NbV3C4 (space group Cmmm)
functional: PBE
heat of formation: -0.5 eV atom⁻¹

V3W2C5 (space group I-4m2)
functional: r²SCAN
heat of formation: 0.1 eV atom⁻¹

chalcopyrite cadmium tin arsenide (space group I-42d)
functional: LDA
heat of formation: -0.1 eV atom⁻¹
measured: formation enthalpy = -60.7 kJ/mol

AuAgLi3F5 (space group Imm2)
functional: r2SCAN+SOC
remark: doubtful: it includes the strain energy of another functional's geometry
heat of formation: -2.2 eV atom⁻¹